Calculated properties

We ran HSE06 on r2SCAN geometries on a Ga atom (bonded to 4 O; 3.89 Å from the defect) at an O vacancy holding one H (charge +1; as H on metal; the missing O was bonded to 3 Ga; nearest metals Ga at 2.0 Å, Ga at 2.2 Å, Ga at 2.7 Å, Ga at 3.0 Å and Ga at 3.3 Å) in indium gallium oxide (amorphous, 1 In per 5 Ga) (remark: such values missed their lab check; a learned potential made the glass; includes a lasting rearrangement of the glass) and found that its quadrupole coupling C_Q of ⁷¹Ga is 19.5 MHz.